Relaxed structures from a DFT study of interstitial H in amorphous Sn-Zn oxide (Sn:Zn = 2:1)

They can include metastable forms and reference structures, such as a clean host or a free molecule. Learned potentials proposed many of the starting structures, and made any amorphous part.

A periodic cell (HO95Sn38Zn19, charge +1), relaxed in r2SCAN:
153
Lattice="12.2339 0 0 0 12.2339 0 0 0 12.2339" pbc="T T T"
O 8.663 8.873 0.064
O 0.487 11.041 0.186
O 1.322 3.57 0.39
Zn 3.054 4.388 0.365
O 6.763 6.602 0.373
Sn 11.615 9.273 0.369
O 4.976 0.719 0.614
O 3.53 6.363 0.644
Sn 8.864 6.875 0.693
O 10.887 7.325 0.679
Sn 10.212 0.396 0.844
O 9.647 2.336 0.82
O 12.187 1.272 1.028
O 8.882 4.819 0.976
Sn 5.135 7.469 1.11
O 8.166 12.205 1.145
O 2.943 10.719 1.204
O 6.785 2.572 1.297
O 10.4 10.617 1.292
Zn 4.946 10.994 1.349
Sn 1.6 0.06 1.61
O 4.413 3.825 1.571
Zn 8.419 9.991 1.601
Sn 11.98 3.304 1.654
Sn 0.415 6.743 1.711
O 0.301 8.727 2.074
O 5.231 9.212 2.169
Sn 4.963 1.978 2.299
Sn 8.437 3.302 2.256
O 8.341 7.627 2.414
Zn 2.116 9.311 2.442
O 12.067 5.113 2.571
O 2.854 1.269 2.677
O 10.39 0.388 2.904
O 2.06 6.891 2.882
O 10.358 3.34 2.999
Zn 7.601 0.299 3.124
O 5.263 6.771 3.077
Zn 4.617 4.95 3.227
Zn 11.257 10.875 3.217
O 0.976 11.148 3.217
O 5.514 0.256 3.309
O 7.919 10.678 3.31
O 0.467 2.448 3.394
O 7.796 4.612 3.701
O 5.514 3.258 3.792
O 8.193 1.999 3.854
Sn 8.067 6.574 4.06
O 3.116 9.239 4.087
Sn 5.066 8.622 4.171
O 10.372 9.519 4.196
Sn 10.761 1.759 4.318
Zn 11.014 4.862 4.327
O 10.066 6.597 4.296
Sn 1.88 1.511 4.564
O 3.128 5.005 4.609
O 7.076 8.31 4.578
Sn 1.9 6.607 4.831
O 0.815 8.432 4.847
Sn 8.482 9.736 4.941
O 0.109 0.768 5.204
O 3.865 1.916 5.22
Sn 7.012 3.244 5.191
O 2.772 11.943 5.247
Sn 4.866 0.107 5.328
Sn 11.159 7.972 5.318
Sn 1.71 10.233 5.291
O 5.357 10.302 5.35
O 0.025 6.027 5.448
O 10.73 3.345 5.554
O 9.885 0.429 5.695
O 6.427 1.36 5.907
O 7.714 5.984 5.925
O 4.496 7.492 5.868
O 1.741 2.889 6.066
Sn 3.648 3.738 6.057
O 5.535 4.465 6.129
O 9.476 8.51 6.33
Zn 8.144 0.606 6.436
O 12.212 10.51 6.377
O 7.811 10.833 6.443
O 8.228 3.193 6.844
Sn 11.512 0.084 6.928
Sn 6.034 6.366 6.928
O 2.01 6.57 6.891
O 2.462 9.617 7.096
O 6.842 8.175 7.319
Sn 6.113 10.037 7.312
O 10.258 5.674 7.418
O 4.922 11.88 7.379
Sn 10.196 3.617 7.472
Zn 8.719 6.973 7.538
O 11.845 8.042 7.496
Sn 0.051 6.007 7.611
Sn 3.418 7.837 7.695
O 1.019 0.594 7.846
Zn 10.327 9.471 7.826
O 0.034 3.988 7.862
O 3.017 3.869 7.98
O 10.644 1.642 8.079
Sn 1.492 2.509 8.123
O 4.497 6.176 8.214
Zn 5.474 1.293 8.338
O 7.844 0.608 8.391
Zn 0.959 9.183 8.376
Zn 2.717 11.699 8.365
O 4.638 9.234 8.529
O 10.535 11.291 8.496
O 5.614 3.198 8.625
O 7.29 5.771 8.551
Zn 7.451 3.723 8.69
H 7.459 11.974 8.707
O 3.251 1.276 9.044
O 9.306 8.334 9.04
O 6.867 10.51 9.184
O 9.364 3.553 9.355
O 2.285 7.918 9.36
Sn 9.516 0.768 9.545
Sn 4.245 4.418 9.484
O 1.289 10.698 9.599
O 12.061 6.093 9.657
O 0.936 2.817 10.032
Zn 11.686 11.054 10.146
Zn 10.611 7.271 10.164
O 5.811 0.821 10.28
O 2.522 5.214 10.403
O 6.765 8.238 10.382
Sn 8.392 9.478 10.399
Sn 5.33 9.713 10.395
Sn 6.981 6.228 10.51
O 3.841 11.137 10.491
O 11.015 9.282 10.716
O 5.102 5.636 10.787
O 8.715 11.427 10.77
O 8.399 1.725 10.932
Sn 0.577 4.629 10.89
O 11.005 0.518 10.995
Sn 3.961 1.11 10.969
O 7.283 4.211 10.984
O 9.03 6.322 10.968
O 4.144 3.124 11.181
Sn 2.64 7.149 11.201
Zn 0.517 1.509 11.326
Sn 9.186 3.675 11.412
Sn 2.206 10.505 11.444
O 4.248 8.511 11.639
Sn 7.085 0.299 11.715
O 2.208 0.569 11.844
O 11.154 3.986 11.846
O 1.493 8.702 11.88
O 6.226 10.662 11.997
O 0.997 6.216 12.137
Zn 5.819 3.809 12.209

A periodic cell (HO95Sn38Zn19, charge +1), relaxed in HSE06:
153
Lattice="12.2339 0 0 0 12.2339 0 0 0 12.2339" pbc="T T T"
O 8.671 8.873 0.048
O 0.495 11.038 0.18
Zn 3.067 4.38 0.347
O 1.31 3.588 0.384
O 6.76 6.613 0.367
Sn 11.629 9.272 0.382
O 4.926 0.723 0.663
O 3.538 6.368 0.653
Sn 8.866 6.871 0.686
O 10.884 7.344 0.708
Sn 10.233 0.417 0.85
O 9.608 2.328 0.799
O 12.186 1.293 1.018
O 8.889 4.815 0.952
Sn 5.14 7.468 1.115
O 8.189 12.2 1.102
O 2.94 10.753 1.21
O 6.766 2.602 1.333
O 10.422 10.636 1.274
Zn 4.954 10.996 1.338
Sn 1.602 0.096 1.6
O 4.386 3.815 1.591
Zn 8.447 10.017 1.577
Sn 11.998 3.31 1.663
Sn 0.42 6.742 1.713
O 0.33 8.717 2.063
Sn 8.44 3.315 2.241
O 5.208 9.204 2.172
Sn 4.959 1.991 2.312
O 8.336 7.589 2.406
O 12.013 5.123 2.538
Zn 2.094 9.407 2.471
O 2.841 1.282 2.7
O 10.406 0.407 2.897
O 2.014 6.806 2.921
O 10.363 3.32 2.97
Zn 7.582 0.309 3.107
O 5.247 6.778 3.075
Zn 4.568 4.959 3.229
Zn 11.261 10.891 3.219
O 0.974 11.184 3.174
O 5.505 0.271 3.316
O 7.943 10.692 3.296
O 0.474 2.45 3.391
O 7.786 4.61 3.694
O 8.187 2.016 3.819
O 5.461 3.257 3.825
Sn 8.057 6.566 4.055
O 3.098 9.198 4.102
Sn 5.056 8.607 4.173
O 10.365 9.528 4.192
Sn 10.774 1.773 4.309
Zn 10.998 4.873 4.311
O 10.045 6.609 4.304
O 7.077 8.311 4.548
Sn 1.891 1.499 4.569
O 3.138 5.03 4.667
Sn 1.866 6.594 4.858
O 0.797 8.435 4.858
Sn 8.471 9.727 4.917
O 0.119 0.81 5.214
Sn 7.004 3.228 5.166
O 2.778 11.913 5.229
Sn 4.884 0.095 5.328
O 3.852 1.879 5.291
Sn 11.143 7.983 5.3
Sn 1.742 10.199 5.344
O 5.348 10.282 5.34
O 10.699 3.358 5.535
O 12.225 6.051 5.459
O 9.908 0.452 5.69
O 6.464 1.343 5.827
O 7.691 6.004 5.914
O 4.514 7.485 5.884
O 1.745 2.92 6.031
Sn 3.671 3.724 6.059
O 5.547 4.441 6.15
O 9.486 8.53 6.319
Zn 8.143 0.579 6.418
O 0.016 10.558 6.366
O 7.807 10.808 6.417
O 8.212 3.217 6.821
Sn 11.526 0.108 6.915
Sn 6.029 6.355 6.933
O 1.978 6.57 6.905
O 2.449 9.532 7.106
O 6.835 8.17 7.311
Sn 6.11 10.03 7.303
O 5.018 11.876 7.344
Sn 10.153 3.64 7.447
O 10.232 5.692 7.42
Zn 8.695 7.004 7.531
O 11.84 8.065 7.509
Sn 0.008 6.042 7.609
Sn 3.426 7.804 7.7
O 12.222 4.028 7.806
Zn 10.335 9.486 7.824
O 1.014 0.678 7.856
O 3.026 3.821 7.981
O 10.654 1.668 8.06
Sn 1.409 2.604 8.062
O 4.486 6.141 8.201
O 7.903 0.577 8.376
Zn 5.374 1.269 8.404
Zn 0.993 9.133 8.435
O 4.64 9.217 8.52
O 10.588 11.312 8.488
Zn 2.587 11.787 8.51
O 5.601 3.18 8.647
O 7.273 5.774 8.556
Zn 7.434 3.721 8.675
H 7.493 11.965 8.684
O 9.313 8.369 9.048
O 3.333 1.236 9.119
O 6.85 10.486 9.191
O 9.358 3.575 9.336
O 2.319 7.885 9.379
Sn 9.565 0.752 9.513
Sn 4.238 4.393 9.495
O 12.057 6.084 9.65
O 1.298 10.694 9.625
O 0.927 2.86 9.993
Zn 10.614 7.287 10.177
Zn 11.684 11.039 10.183
O 5.836 0.82 10.334
O 2.531 5.206 10.432
O 6.743 8.211 10.372
Sn 8.342 9.447 10.391
Sn 5.314 9.688 10.384
Sn 6.982 6.207 10.518
O 3.849 11.112 10.558
O 11.097 9.244 10.725
O 8.752 11.381 10.718
O 5.115 5.599 10.782
O 8.446 1.692 10.889
Sn 0.573 4.646 10.899
O 11.015 0.519 10.995
Sn 3.993 1.096 11.044
O 7.308 4.201 10.99
O 9.018 6.355 10.966
O 4.154 3.111 11.195
Sn 2.655 7.144 11.222
Zn 0.525 1.548 11.306
Sn 9.196 3.645 11.394
Sn 2.21 10.5 11.478
Sn 7.173 0.224 11.638
O 4.272 8.485 11.642
O 11.156 3.958 11.826
O 2.2 0.59 11.852
O 1.529 8.702 11.89
O 6.244 10.648 11.973
O 0.99 6.231 12.136
Zn 5.831 3.785 12.207

A periodic cell (O95Sn38Zn19), relaxed in r2SCAN:
152
Lattice="12.2339 0 0 0 12.2339 0 0 0 12.2339" pbc="T T T"
O 8.633 8.89 0.058
O 0.449 11.067 0.206
O 1.307 3.613 0.405
Zn 3.047 4.409 0.363
O 6.739 6.6 0.397
Sn 11.596 9.288 0.373
O 4.925 0.744 0.631
O 3.508 6.38 0.657
Sn 8.842 6.894 0.693
O 10.864 7.349 0.703
Sn 10.182 0.408 0.817
O 9.634 2.356 0.832
O 12.159 1.302 1.01
O 8.87 4.84 0.974
Sn 5.116 7.483 1.129
O 8.142 12.216 1.15
O 2.912 10.75 1.21
O 6.763 2.6 1.311
O 10.371 10.626 1.294
Zn 4.912 11.027 1.369
Sn 1.569 0.096 1.617
Sn 11.956 3.328 1.648
O 4.386 3.845 1.589
Zn 8.399 10 1.611
Sn 0.403 6.765 1.729
O 0.288 8.749 2.083
O 5.202 9.233 2.184
Sn 4.944 1.998 2.307
Sn 8.421 3.332 2.256
O 8.329 7.661 2.413
Zn 2.096 9.353 2.453
O 12.058 5.134 2.583
O 2.831 1.287 2.691
O 10.382 0.412 2.882
O 2.05 6.91 2.901
O 10.344 3.372 3.002
Zn 7.58 0.326 3.131
O 5.241 6.795 3.096
Zn 4.596 4.971 3.245
Zn 11.23 10.899 3.219
O 0.955 11.169 3.221
O 5.496 0.275 3.318
O 7.916 10.708 3.324
O 0.455 2.463 3.384
O 7.789 4.649 3.7
O 8.189 2.028 3.844
O 5.513 3.288 3.791
Sn 8.055 6.61 4.061
O 3.102 9.29 4.094
Sn 5.048 8.662 4.193
O 10.353 9.541 4.207
Sn 10.752 1.778 4.303
Zn 11.001 4.882 4.338
O 10.057 6.622 4.297
Sn 1.87 1.533 4.574
O 3.11 5.011 4.635
O 7.059 8.346 4.572
Sn 1.894 6.622 4.851
O 0.809 8.452 4.859
Sn 8.462 9.765 4.96
O 0.099 0.779 5.188
O 3.866 1.944 5.206
Sn 7.007 3.27 5.186
Sn 11.15 7.997 5.328
Sn 1.691 10.264 5.304
O 2.765 11.969 5.27
Sn 4.865 0.139 5.359
O 5.361 10.337 5.376
O 0.014 6.05 5.455
O 10.751 3.353 5.556
O 9.879 0.439 5.665
O 6.446 1.379 5.877
O 7.691 6.045 5.925
O 4.458 7.513 5.867
O 1.742 2.887 6.091
Sn 3.646 3.744 6.087
O 5.524 4.495 6.136
O 9.456 8.514 6.332
O 12.181 10.529 6.364
Zn 8.164 0.615 6.472
O 7.83 10.849 6.486
O 8.238 3.338 6.795
Sn 11.492 0.11 6.918
Sn 6.015 6.402 6.941
O 1.992 6.595 6.909
O 2.431 9.64 7.109
O 6.807 8.22 7.323
O 10.255 5.688 7.418
Sn 6.117 10.105 7.369
O 4.944 11.926 7.412
Sn 10.203 3.622 7.475
Zn 8.709 6.972 7.543
O 11.823 8.063 7.507
Sn 0.039 6.026 7.623
Sn 3.4 7.865 7.708
O 1.004 0.595 7.814
Zn 10.281 9.491 7.826
O 0.039 4.01 7.863
O 2.996 3.892 8
O 10.667 1.663 8.083
Sn 1.482 2.504 8.158
O 4.481 6.202 8.227
O 7.846 0.935 8.314
Zn 5.882 1.22 8.377
Zn 0.931 9.208 8.394
Zn 2.703 11.736 8.381
O 4.602 9.264 8.538
O 10.489 11.307 8.472
O 5.609 3.186 8.632
O 7.275 5.789 8.551
Zn 7.452 3.712 8.651
O 9.273 8.353 9.046
O 3.108 1.306 9.108
O 6.812 10.498 9.262
O 9.358 3.593 9.359
O 2.262 7.94 9.373
Sn 9.402 0.764 9.485
Sn 4.248 4.41 9.489
O 1.24 10.729 9.61
O 12.042 6.115 9.669
O 0.868 2.841 10.046
Zn 11.62 11.076 10.134
Zn 10.589 7.3 10.167
O 5.779 0.835 10.321
O 2.509 5.229 10.42
O 6.714 8.215 10.409
Sn 8.318 9.485 10.39
Sn 5.285 9.713 10.415
Sn 6.967 6.22 10.518
O 3.804 11.153 10.494
O 11.024 9.281 10.714
O 5.088 5.629 10.8
O 8.699 11.422 10.78
Sn 0.559 4.652 10.905
O 10.945 0.532 10.972
Sn 3.927 1.134 10.961
O 8.381 1.723 10.966
O 7.273 4.218 10.999
O 9.012 6.349 10.97
O 4.125 3.141 11.196
Sn 2.614 7.169 11.214
Zn 0.464 1.496 11.301
Sn 9.172 3.664 11.409
Sn 2.161 10.546 11.45
Sn 7.075 0.276 11.703
O 4.219 8.518 11.663
O 2.171 0.589 11.853
O 11.133 4.019 11.866
O 1.476 8.734 11.891
O 6.184 10.665 12.028
O 0.967 6.254 12.144
Zn 5.805 3.816 12.218

A periodic cell (HO95Sn38Zn19, charge -1), relaxed in r2SCAN:
153
Lattice="12.2339 0 0 0 12.2339 0 0 0 12.2339" pbc="T T T"
O 8.578 8.898 0.172
O 0.416 11.056 0.188
O 1.335 3.646 0.421
Zn 3.073 4.436 0.41
Sn 11.604 9.263 0.412
O 6.769 6.628 0.461
O 4.934 0.814 0.599
O 3.494 6.41 0.679
Sn 8.886 6.902 0.741
Sn 10.162 0.41 0.79
O 9.564 2.336 0.796
O 10.898 7.371 0.803
O 12.125 1.326 0.954
O 8.91 4.854 0.96
Sn 5.114 7.506 1.136
O 2.917 10.765 1.138
O 8.124 12.218 1.152
O 6.765 2.619 1.297
O 10.376 10.63 1.299
Zn 4.916 11.1 1.435
Sn 1.504 0.077 1.515
Sn 11.991 3.344 1.647
Zn 8.385 10.108 1.618
O 4.334 3.845 1.69
Sn 0.472 6.774 1.811
O 0.39 8.758 2.105
O 5.24 9.261 2.178
Sn 8.422 3.375 2.252
Sn 4.877 2.033 2.417
Zn 2.142 9.464 2.444
O 2.743 1.236 2.518
O 8.511 7.597 2.518
O 12.008 5.154 2.571
O 10.403 0.425 2.844
O 10.381 3.352 2.934
O 2.107 6.763 2.996
Zn 7.568 0.4 3.127
O 5.159 6.831 3.093
O 5.5 0.209 3.183
Zn 11.254 10.949 3.227
O 0.971 11.202 3.197
Zn 4.639 4.982 3.343
O 7.864 10.765 3.332
O 0.473 2.508 3.388
O 5.813 3.408 3.692
O 8.318 2.046 3.825
O 8.079 4.698 3.804
O 3.167 9.391 4.055
Sn 8.357 6.643 4.213
Sn 5.085 8.649 4.178
O 10.331 9.629 4.212
Sn 10.701 1.79 4.275
Zn 11.125 4.903 4.382
Sn 1.869 1.49 4.455
O 10.342 6.76 4.545
O 3.933 1.969 4.561
O 7.101 8.295 4.552
O 3.258 4.873 4.789
Sn 1.99 6.449 4.938
O 0.921 8.363 4.922
Sn 8.419 9.773 4.907
O 0.071 0.796 5.164
Sn 7.141 3.337 5.19
Sn 4.881 0.173 5.265
Sn 1.766 10.234 5.307
O 5.459 10.361 5.315
O 2.789 11.995 5.284
O 10.673 3.351 5.526
O 0.271 5.668 5.535
Sn 11.252 8.352 5.537
O 9.852 0.398 5.634
O 6.536 1.34 5.627
O 4.459 7.547 5.872
O 7.826 6.091 6.029
O 1.974 2.604 6.14
O 5.668 4.546 6.134
Sn 3.857 3.492 6.159
O 12.14 10.46 6.2
O 9.409 8.582 6.343
Zn 8.154 0.653 6.461
O 7.919 10.801 6.569
Sn 11.464 0.071 6.874
O 8.255 3.292 6.86
H 4.591 2.131 6.963
Sn 6.074 6.429 6.955
O 2.051 6.638 6.982
O 2.405 9.724 7.178
O 6.776 8.283 7.297
O 5.047 11.968 7.312
Sn 6.076 10.152 7.367
Sn 10.235 3.576 7.484
O 10.305 5.621 7.472
O 11.853 7.945 7.513
Sn 0.106 5.927 7.584
Zn 8.833 6.941 7.594
Sn 3.429 7.892 7.738
O 0.062 3.898 7.836
Zn 9.323 9.896 7.769
O 0.908 0.543 7.872
O 10.605 1.624 8.044
O 2.965 3.961 8.024
Sn 1.546 2.458 8.159
O 7.77 0.893 8.293
O 4.556 6.267 8.281
Zn 5.81 1.312 8.372
Zn 0.867 9.099 8.436
O 10.395 11.334 8.443
Zn 2.554 11.656 8.395
O 4.589 9.319 8.543
O 7.327 5.853 8.601
Zn 7.488 3.789 8.706
O 5.663 3.274 8.775
O 9.198 8.435 9.041
O 3.089 1.24 9.066
O 6.831 10.477 9.26
O 9.39 3.547 9.387
O 2.296 7.985 9.41
Sn 9.334 0.783 9.47
Sn 4.225 4.476 9.5
O 12.065 6.091 9.65
O 1.124 10.661 9.609
O 0.934 2.854 10.059
Zn 10.607 7.344 10.052
Zn 11.497 11.01 10.089
O 5.719 0.791 10.28
Sn 5.272 9.749 10.427
O 3.752 11.139 10.438
O 2.514 5.277 10.451
O 6.679 8.237 10.478
Sn 8.304 9.476 10.514
Sn 6.981 6.247 10.573
O 10.922 9.261 10.776
O 8.664 11.434 10.814
O 10.899 0.521 10.935
O 8.292 1.733 10.934
Sn 0.577 4.66 10.927
O 5.114 5.612 10.871
Sn 3.889 1.148 10.952
O 7.32 4.259 11.029
O 9.03 6.473 10.986
Zn 0.392 1.49 11.226
O 4.098 3.154 11.207
Sn 2.595 7.191 11.246
Sn 9.186 3.633 11.426
Sn 2.126 10.535 11.404
Sn 6.996 0.335 11.738
O 4.198 8.539 11.67
O 2.11 0.56 11.754
O 11.155 3.974 11.862
O 1.419 8.742 11.865
O 6.151 10.702 12.036
Zn 5.802 3.772 12.195
O 0.954 6.271 12.184

A periodic cell (HO95Sn38Zn19, charge -1), relaxed in HSE06:
153
Lattice="12.2339 0 0 0 12.2339 0 0 0 12.2339" pbc="T T T"
O 8.58 8.903 0.155
O 0.427 11.061 0.188
O 1.326 3.673 0.43
Zn 3.091 4.435 0.398
Sn 11.623 9.269 0.416
O 6.769 6.657 0.454
O 4.919 0.825 0.613
O 3.505 6.424 0.68
Sn 8.889 6.906 0.736
Sn 10.172 0.43 0.801
O 9.529 2.332 0.783
O 10.894 7.392 0.809
O 8.913 4.858 0.946
O 12.125 1.339 0.961
Sn 5.116 7.512 1.138
O 2.915 10.783 1.132
O 8.134 12.213 1.108
O 6.744 2.681 1.333
O 10.396 10.646 1.282
Zn 4.915 11.111 1.414
Sn 1.506 0.09 1.512
Zn 8.417 10.122 1.607
Sn 12.013 3.349 1.665
O 4.267 3.823 1.742
Sn 0.462 6.769 1.806
O 0.41 8.742 2.087
Sn 8.429 3.391 2.247
O 5.221 9.259 2.179
Sn 4.88 2.045 2.423
O 2.727 1.227 2.541
O 11.951 5.167 2.548
O 8.521 7.569 2.514
Zn 2.131 9.514 2.457
O 10.405 0.436 2.843
O 10.386 3.322 2.913
O 2.059 6.696 3.018
Zn 7.561 0.405 3.108
O 5.141 6.841 3.09
O 5.502 0.233 3.189
Zn 11.25 10.954 3.23
O 0.962 11.211 3.16
O 7.898 10.774 3.328
O 0.485 2.523 3.401
Zn 4.596 4.986 3.351
O 5.773 3.412 3.73
O 8.301 2.062 3.806
O 8.071 4.699 3.802
O 3.15 9.351 4.07
Sn 8.348 6.639 4.21
Sn 5.078 8.642 4.179
O 10.332 9.634 4.23
Sn 10.714 1.795 4.272
Zn 11.113 4.91 4.381
Sn 1.876 1.481 4.466
O 7.106 8.302 4.525
O 3.924 1.943 4.583
O 10.319 6.768 4.566
O 3.251 4.885 4.834
O 0.901 8.355 4.927
Sn 8.418 9.766 4.9
Sn 1.954 6.429 4.951
O 0.078 0.812 5.16
Sn 7.13 3.331 5.183
Sn 4.883 0.174 5.262
Sn 1.782 10.202 5.34
O 5.444 10.356 5.305
O 2.787 11.965 5.272
O 10.66 3.351 5.515
Sn 11.243 8.348 5.541
O 9.872 0.417 5.634
O 6.54 1.34 5.619
O 0.244 5.672 5.551
O 4.485 7.548 5.887
O 7.809 6.114 6.02
O 1.993 2.593 6.155
Sn 3.866 3.49 6.166
O 5.674 4.545 6.154
O 12.163 10.482 6.194
O 9.413 8.6 6.346
Zn 8.156 0.646 6.447
O 7.908 10.793 6.546
O 8.257 3.304 6.843
Sn 11.48 0.081 6.864
H 4.6 2.139 6.961
Sn 6.07 6.433 6.958
O 2.038 6.633 6.979
O 2.399 9.664 7.18
O 6.773 8.287 7.285
O 5.075 11.967 7.29
Sn 6.064 10.144 7.351
Sn 10.234 3.575 7.473
O 10.296 5.611 7.489
O 11.852 7.938 7.506
Sn 0.086 5.925 7.591
Zn 8.826 6.955 7.585
Sn 3.43 7.867 7.735
O 0.061 3.9 7.816
Zn 9.312 9.921 7.768
O 0.902 0.576 7.877
O 10.612 1.631 8.027
O 2.978 3.955 8.037
Sn 1.548 2.481 8.167
O 7.798 0.875 8.289
O 4.559 6.257 8.283
Zn 5.842 1.299 8.386
O 10.415 11.353 8.43
Zn 0.888 9.071 8.455
O 4.583 9.304 8.526
Zn 2.504 11.699 8.469
O 7.324 5.867 8.604
Zn 7.493 3.808 8.689
O 5.671 3.269 8.795
O 3.076 1.259 9.113
O 9.203 8.47 9.053
O 6.799 10.459 9.252
Sn 9.364 0.796 9.449
O 9.402 3.524 9.382
O 2.312 7.952 9.414
Sn 4.234 4.467 9.506
O 1.128 10.66 9.618
O 12.068 6.078 9.65
O 0.914 2.878 10.054
Zn 10.614 7.357 10.073
Zn 11.486 11.002 10.094
O 5.718 0.786 10.297
Sn 5.247 9.729 10.405
O 3.744 11.128 10.45
O 2.529 5.27 10.486
O 6.658 8.222 10.459
Sn 8.259 9.455 10.506
Sn 6.988 6.243 10.577
O 10.987 9.242 10.782
O 8.666 11.401 10.755
O 10.891 0.519 10.946
O 8.308 1.707 10.914
Sn 0.579 4.67 10.94
O 5.143 5.574 10.874
Sn 3.901 1.15 10.984
O 7.361 4.263 11.016
O 9.02 6.503 10.987
Zn 0.392 1.506 11.229
O 4.116 3.147 11.215
Sn 2.599 7.193 11.258
Sn 9.202 3.615 11.419
Sn 2.123 10.545 11.416
Sn 7.048 0.265 11.662
O 4.211 8.523 11.662
O 2.113 0.572 11.763
O 11.159 3.959 11.86
O 1.446 8.751 11.865
O 6.149 10.687 12.001
Zn 5.836 3.741 12.156
O 0.949 6.287 12.183

A periodic cell (HO95Sn38Zn19, charge +1), relaxed in r2SCAN:
153
Lattice="12.2339 0 0 0 12.2339 0 0 0 12.2339" pbc="T T T"
O 8.634 8.879 0.071
O 0.458 11.057 0.221
Zn 3.07 4.404 0.321
O 1.339 3.593 0.409
O 6.755 6.596 0.412
Sn 11.613 9.269 0.387
O 4.947 0.723 0.598
O 3.519 6.375 0.654
Sn 8.866 6.885 0.718
O 10.883 7.336 0.728
Sn 10.211 0.383 0.829
O 9.609 2.313 0.811
O 12.174 1.294 1.02
O 8.89 4.82 0.986
Sn 5.122 7.478 1.129
O 8.157 12.19 1.148
O 2.93 10.738 1.215
O 6.768 2.578 1.293
O 10.383 10.606 1.304
Zn 4.932 11.011 1.386
Sn 1.579 0.078 1.618
O 4.395 3.828 1.552
Zn 8.394 10.022 1.587
Sn 12.01 3.314 1.67
Sn 0.427 6.746 1.741
O 0.321 8.73 2.091
Sn 8.436 3.294 2.242
O 5.214 9.215 2.195
Sn 4.933 1.972 2.269
O 8.334 7.609 2.447
Zn 2.113 9.36 2.472
O 12.074 5.115 2.599
O 2.844 1.271 2.689
O 10.396 0.389 2.892
O 2.074 6.868 2.911
O 10.363 3.329 2.994
Zn 7.572 0.289 3.118
O 5.223 6.767 3.09
Zn 4.544 4.955 3.204
Zn 11.242 10.871 3.229
O 0.967 11.158 3.229
O 5.49 0.24 3.287
O 7.913 10.669 3.327
O 0.478 2.449 3.413
O 7.768 4.587 3.704
O 8.176 1.998 3.826
O 5.445 3.254 3.767
Sn 8.07 6.539 4.082
O 3.107 9.251 4.118
Sn 5.05 8.612 4.192
O 10.374 9.485 4.191
Sn 10.776 1.756 4.311
Zn 11.029 4.84 4.349
O 10.069 6.56 4.301
Sn 1.89 1.492 4.585
O 3.115 4.978 4.641
O 7.058 8.261 4.592
Sn 1.914 6.599 4.858
O 0.82 8.421 4.872
Sn 8.478 9.665 4.917
Sn 6.95 3.214 5.114
O 0.111 0.761 5.204
O 3.883 1.888 5.246
Sn 4.871 0.081 5.34
Sn 11.165 7.941 5.32
Sn 1.69 10.229 5.327
O 2.775 11.926 5.271
O 5.397 10.289 5.361
O 0.034 6.019 5.471
O 10.693 3.334 5.578
O 9.895 0.418 5.663
O 6.488 1.322 5.817
O 4.474 7.473 5.882
O 7.721 5.947 5.952
O 1.754 2.848 6.101
Sn 3.652 3.707 6.08
O 5.542 4.435 6.131
O 9.475 8.445 6.317
Zn 8.132 0.392 6.355
O 12.17 10.504 6.37
O 7.887 10.715 6.49
O 8.211 3.255 6.847
Sn 11.494 0.087 6.924
Sn 6.036 6.348 6.948
O 2.015 6.578 6.917
O 2.439 9.64 7.142
H 8.072 2.359 7.306
O 6.829 8.16 7.329
O 10.283 5.664 7.434
Sn 6.135 10.042 7.363
O 5.039 11.892 7.376
Sn 10.306 3.623 7.537
O 11.837 8.044 7.52
Sn 0.076 6.027 7.641
Zn 8.722 6.949 7.564
Sn 3.422 7.841 7.717
O 0.991 0.566 7.836
Zn 10.282 9.473 7.795
O 0.1 4.003 7.872
O 3.027 3.859 7.998
O 10.682 1.655 8.099
O 7.906 1.049 8.176
Sn 1.526 2.462 8.167
O 4.504 6.169 8.241
Zn 5.884 1.195 8.363
Zn 0.938 9.165 8.426
Zn 2.641 11.672 8.395
O 4.626 9.234 8.542
O 10.468 11.297 8.47
O 5.654 3.167 8.642
O 7.293 5.784 8.59
Zn 7.44 3.78 8.918
O 9.291 8.343 9.04
O 3.134 1.25 9.064
O 6.842 10.482 9.24
O 9.391 3.607 9.374
O 2.271 7.906 9.372
Sn 9.399 0.737 9.47
Sn 4.266 4.391 9.486
O 1.224 10.696 9.629
O 12.054 6.09 9.682
O 0.898 2.817 10.05
Zn 11.608 11.058 10.141
Zn 10.604 7.29 10.171
O 5.795 0.785 10.288
O 2.536 5.212 10.435
O 6.729 8.225 10.415
Sn 8.35 9.476 10.394
Sn 5.306 9.719 10.416
O 3.802 11.132 10.479
Sn 6.982 6.247 10.555
O 11.004 9.274 10.735
O 5.129 5.567 10.828
O 8.691 11.429 10.759
Sn 3.938 1.099 10.931
O 8.356 1.728 10.906
Sn 0.583 4.629 10.914
O 10.944 0.519 10.978
O 7.321 4.218 11.009
O 9.029 6.357 10.992
O 4.14 3.1 11.165
Sn 2.618 7.163 11.222
Zn 0.469 1.476 11.302
Sn 9.215 3.643 11.437
Sn 2.17 10.534 11.461
Sn 7.072 0.287 11.717
O 4.232 8.509 11.653
O 2.183 0.567 11.842
O 11.167 3.98 11.887
O 1.472 8.724 11.883
O 6.198 10.662 12.031
Zn 5.809 3.822 12.207
O 0.978 6.235 12.15
